- Nb on W(110) in pseudomorphic registry: r2SCAN+rVV10 (remark: this method missed its lab check on wetting) per-atom energy of deposited monolayer 1 relative to the unstrained bulk metal (negative if the film wets the substrate) -0.64 eV, formation energy per atom of monolayer 2 relative to the unstrained bulk metal -0.08 eV, formation energy per atom of monolayer 3 relative to the unstrained bulk metal 0.05 eV, change in surface free energy from the first ML at 0 K, with the metal chemical potential set to the bulk metal -1.46 J/m², binding energy per atom of the first monolayer relative to free atoms (positive = bound) 7.40 eV, energy change per atom on swapping the first monolayer with the substrate's outermost layer 0.45 eV
- aqueous oxidation of the Si-H bond of Si-H at a corner of a ten-atom cage cut from silicon and capped with H, as on a (111) face (a cluster model of silicon) by peracetic acid, 3 further explicit waters, etchant at 1 mol/L, one-step oxidation: PBE0-D3(BJ)/SMD//B3LYP-D4 (remark: this method missed its lab check; the change with temperature is unreliable; B3LYP-D4 and ωB97M-V disagree, so the saddle may be misplaced) log10 of the pseudo-first-order Eyring rate constant per bond in s⁻¹ at 80 °C and 1 mol/L etchant -4.1
- reaction Ta(N(CH3)2)(NH3)* → Ta(HN(CH3)2)(NH2)* on N-terminated ε-TaN(10-11): RPBE//rev-vdW-DF2 barrier height from the adsorbed reactant to the transition state 0.88 eV
- GaAs (110) surface, otherwise clean, reaction PH2* → PH* + H* (decomposition of an adsorbed fragment; the group's H moves to a surface As atom that is three or more bonds from its site, and its P atom bonds to a surface Ga atom that is two bonds from its site) at two bonded surface atoms (Ga-PH2 and As-H), 1.35 nm² cell: HSE06-D3(BJ)//r2SCAN+rVV10 (remark: r2SCAN+rVV10 missed its lab check on barriers) E_act 1.81 eV, ΔE‡_rev 0.44 eV